DFT results

H/Si(001)-(2×1) with ε∥ = −1.5%, reaction SiH2(g) + H* → SiH3* (insertion in a surface bond) at a surface Si atom, lateral cell area of 2.29 nm²; ωB97M-V//r2SCAN+rVV10 with a CCSD(T) cluster correction (remark: not checked against measurements; a structure isn't fully relaxed); energy of the product relative to the separated reactants -2.74 eV
the reaction MoO(acac)2* → Mo(acac)2* + O* on Mo(110), acac: acetylacetonate; r2SCAN+rVV10//rev-vdW-DF2 (remark: this method puts whole depositions too far uphill); surface reaction energy ΔE, each adsorbate in its own cell -0.97 eV
reaction Al(Me-amd)* → Al* + Me-amd* on Ru(10-11), Me-amd: N,N'-dimethylacetamidinate; r2SCAN+rVV10//rev-vdW-DF2 (remark: this method puts whole depositions too far uphill); surface reaction energy ΔE, each adsorbate in its own cell -0.19 eV
amorphous SiO2 with 4.1 OH per nm², reaction [C7H17NO2Si]H* + HfCl4 → [C7H17NO2Si]HfCl3* + HCl at a full inhibitor layer of (3-aminopropyl)triethoxysilane (bound by APTES + H* → SiC7H18NO2* + C2H6O; 1.4 per nm²), 1.45 nm² cell; optB88-vdW//r2SCAN+rVV10 (remark: not checked against measurements; one patch of a glass that a learned potential made; the slab has a lower form); reaction energy from the separated reactants to the separated products 0.62 eV